Computed values

Compound  Space group  System  Theory  Result
rhombohedral RuLiF₆  R3̄  ruthenium-99 Mössbauer spectra  r2SCAN  Ru Mössbauer isomer shift with respect to ruthenium metal 0.08 mm/s; Ru quadrupole coupling constant -0.03 mm/s; electric field gradient V_zz at Ru -0.40 ×10²¹ V/m²; Ru-site field-gradient asymmetry parameter 0.11
rhombohedral LaOF  -  -  r2SCAN  density-of-states mass of conduction electrons 6.1 m0; N_C (300 K) 3.7e+20 cm^-3; energy distance from the lowest conduction band to the next 0.66 eV; effective mass of holes 2.3 m0; m*_DOS,h 7.1 m0; N_V (300 K) 4.8e+20 cm^-3
La2NiN  Cmcm  -  r2SCAN  modulus of the nitrogen nuclear quadrupole coupling e²Qq/h 0.491 MHz; highest-frequency N NQR line 0.381 MHz
Ti3TaRu2  P4/mmm  -  r2SCAN  unscreened Drude plasma frequency ħω_p 4.68 eV; minimum unscreened ħω_p over polarizations 3.54 eV; energy of the lowest plasmon mode 11.32 eV; percentage of solar radiation absorbed by an opaque slab 41 %; visible light transmittance of a 10 nm film 14 %; width of the hyperbolic region 0.00 eV